DFT results

With HSE06 with r2SCAN's spin-orbit shift, we obtain for monolayer SnS stacked on monolayer GaS a theoretical E_g(bottom layer) of 3.30 eV and a theoretical E_g(top layer) of 2.13 eV.
With r2SCAN+rVV10 with HSE06 band edges, we obtain for the KCl(100)/FeSi(100) heterojunction, coincidence cell 3 a ΔE_v (film relative to the substrate) of -3.61 eV and a ΔE_c (film relative to the substrate) of 1.52 eV.